Calculated properties

Compound & Case & Theory & Remark & Binding energy (positive if bound) relative to 4 separate atoms of interstitial H 6.8 Å into the Si (Fermi level at mid-gap of Si0.75Ge0.25) [eV] & Binding energy (positive if bound) relative to 4 separate atoms of interstitial H 6.8 Å into the Si (Fermi level at the CBM of Si0.75Ge0.25) [eV] \\
\hline
Si vacancy with added 4 H near the interface of pseudomorphic Si0.75Ge0.25 on Si(001) & 3.4 Å into the Si from interface 1 & r²SCAN & one site in one model; not checked against measurements & 9.33 & 7.86 \\